Calculations on a sheet of SnSe2 with GGA-PBE yield an electron effective mass of 0.33 electron masses.
Calculations on GeBi2Sb2Te7 in P-3m1 with rVV10 (remark: doubtful: the gap is so narrow that the bands may be inverted) yield an electron effective mass of 0.10 electron masses.
Calculations on BeS2 in Cccm (biaxial ε∥ = +1.5%, (001) plane) with GGA-PBEsol yield an electron effective mass of 0.29 electron masses.
Calculations on a two-dimensional crystal of CdSn3O4 (uniaxially strained in-plane by +2%, normal to a shortest lattice vector) with DFT-LDA (remark: doubtful) yield an electron effective mass of 2.16 electron masses.
With vdW-DF2, we obtain for In5Cl9 in R-3c (at 6 GPa) an electron effective mass of 0.51 electron masses.
With r²SCAN, we obtain for Y3Sc4N7 in Cm (remark: doubtful) an electron effective mass of 0.23 electron masses.
Calculations on GeSn2N4 in P21/m with AM05 yield an electron effective mass of 0.11 electron masses.
Calculations on Sr2BiTaO6 in Pmm2 with GGA-PBE yield an electron effective mass of 2.65 electron masses.